Calculated properties

Compound & Functional & Remark & Result \\
\hline
GeSbTeSe glass (atomic ratio Ge:Sb:Te:Se = 14:16:17:53) & r²SCAN & a learned potential made the glass & static dielectric constant 17.426 \\
Ti₂₂.₄Al₈.₅La₄.₆O₆₄.₅ glass & r2SCAN+rVV10 & a learned potential made the glass; this method failed its lab check; its conductivities tend to be low & Allen-Feldman thermal conductivity (100 K) 0.467 W/(m K); Allen-Feldman thermal conductivity (150 K) 0.704 W/(m K); Allen-Feldman thermal conductivity (200 K) 0.881 W/(m K); Allen-Feldman thermal conductivity (250 K) 1.01 W/(m K); Allen-Feldman thermal conductivity (400 K) 1.22 W/(m K); Allen-Feldman thermal conductivity (500 K) 1.29 W/(m K) \\